PBE gives MgGa2As2 (space group Cmmm) (remark: doubtful: it includes the strain energy of another functional's geometry) an energy of formation of 0.16 eV per atom. PET-OMat-S (machine-learned potential) gives cubic Ba$_{4}$GeBr$_{4}$ (space group P-43m) an energy of formation of -1.58 eV per atom. PBEsol gives tetragonal W$_{8}$CoNiSi$_{2}$ (space group P422) an energy of formation of -0.14 eV per atom. LDA gives monoclinic W$_{4}$Mo$_{3}$ (space group C2/m) (remark: doubtful: it includes the strain energy of another functional's geometry) an energy of formation of 0.00 eV per atom.